8H-SiC (P63mc) by hybrid DFT (HSE06) -> lattice constant a 3.072 Å, lattice constant c 20.09 Å, density 3.244 g/cm³, mean distance to the nearest neighbour 1.881 Å, shortest distance from C to its first shell of neighbours 1.880 Å, longest distance from C to its first shell of neighbours 1.889 Å; vs observed: a = 3.079, c = 20.147 Å (8H, 300 K); SiC (4H, P63mc): density = 3.208 g/cm³ (288 K)
Y4AuZn (#123) by SCAN+rVV10 -> calculated band gap 0.00 eV